Crystal; Case; Theory; Result
hydroxylated anatase TiO2(001), with 4.7 terminal OH per nm²; recoil ejection of OH from the surface, single trajectory, recoil energy 5.724 eV, whole OH group kicked along the outward surface normal, 1 O–Ti bond to the surface, group's O atom 0.75 Å below the topmost atom, 1.28 nm² cell, 0 K; r2SCAN molecular dynamics; "magnetic moment within the OH's atomic spheres (at 6.93 fs) 0.00 μB; magnetic moment within the OH's atomic spheres (at 15.15 fs) 0.00 μB; magnetic moment within the OH's atomic spheres (at 24.15 fs) 0.00 μB; magnetic moment within the OH's atomic spheres (at 37.65 fs) 0.37 μB; magnetic moment within the OH's atomic spheres (at 54.15 fs) 0.50 μB"
GaN(10-10) with a single OH on each outermost Ga and a single H on each outermost N; recoil ejection of OH from the surface, single trajectory, recoil energy 5.243 eV, whole OH group kicked along the outward surface normal, 1 O–Ga bond to the surface, group's O atom 0.48 Å below the topmost atom, 0.99 nm² cell, 0 K; r2SCAN molecular dynamics; "magnetic moment within the OH's atomic spheres (at 7.28 fs) 0.00 μB; magnetic moment within the OH's atomic spheres (at 15.85 fs) 0.00 μB; magnetic moment within the OH's atomic spheres (at 26.35 fs) 0.37 μB; magnetic moment within the OH's atomic spheres (at 39.85 fs) 0.55 μB; magnetic moment within the OH's atomic spheres (at 57.85 fs) 0.65 μB; magnetic moment within the OH's atomic spheres (at 78.85 fs) 0.68 μB"